At the r2SCAN meta-GGA level, the (110) surface of ScPt2Si (Cmcm) (10.3 Å film) shows a density of states within about 0.2 eV of the Fermi level of 0.367 states/eV per atom.
According to r2SCAN+SOC, HfNb4N5 (I4/m) has a density of states within about 0.2 eV of the Fermi level of 0.308 states/eV per atom.
According to r2SCAN meta-GGA, TaMo (Pmmm) has a density of states within about 0.2 eV of the Fermi level of 0.619 states/eV per atom.
At the HSE12 level, a 2D sheet of SnTiNb2S8 (Cm) (layer count 2) shows a density of states within about 0.2 eV of the Fermi level of 0.221 states/eV per atom.